Computed values

amorphous HfO2 with 6.7 OH per nm², surface Hf atom (bonded to 6 O, and to Cl of the adsorbate; 3.0 Å below the adsorbate-free surface's top heavy atom) beside intact adsorbed AlMeCl2, coverage 0.84 per nm² by r²SCAN+rVV10 (remark: one small patch, and a learned potential made the glass; partly dissociated, with a bond stretched by over 18%) -> minimum Hf–O bond length 2.04 angstrom, maximum Hf–O bond length 2.22 angstrom, d(Hf–Cl_ads) 2.68 angstrom